{"compound": "HfSi2/Si(001), with segregated Ir", "method": "DFT-r2SCAN", "interfacial energy [J/m2]": 0.60}
{"compound": "R3m InSe(0001) on Fm-3m GeTe(111)", "method": "r2SCAN+rVV10", "work of separation W_sep [J/m2]": 0.36, "shortest distance across the interface [angstrom]": 3.29, "interface dipole (ID) [eV]": 0.12}
{"compound": "Pb(001) deposited on baddeleyite-structured ZrO2(−111)", "method": "r2SCAN+rVV10", "remark": "this method failed a lab check: a work of adhesion's change between two substrates", "work of separation W_sep [J/m2]": 0.44, "adhesion work (no more than twice the surface energy of the metal) [J/m2]": 0.44, "angle of contact [°]": 93}
{"compound": "Co2FeSi(111)/hexagonal BN(0001) interface", "method": "r2SCAN+rVV10", "remark": "this method failed a lab check: work of separation", "work of separation W_sep [J/m2]": 0.39}